| crystal | symmetry | system | method | remark | result |
|---|---|---|---|---|---|
| Al₂As₂In₂PSb | Pm, No. 6 | -1% equibiaxial strain in (100) | DFT-r2SCAN | - | calculated band gap 0.71 eV |
| GdIr3 | Pm-3m | - | DFT-PBEsol | - | net magnetic moment 1.69 μB/atom |
| tantalum molybdenum rhenium sulfide Ta₂MoReS₈ | Cm, No. 8 | +2.4% equibiaxial strain in (100) | PBE+D3(BJ) | doubtful | density of states within about 0.4 eV of the Fermi level 0.238 states/eV per atom |
| cubic PbZrO3 | Pm-3m | - | DFT-PBE | - | calculated band gap 2.45 eV |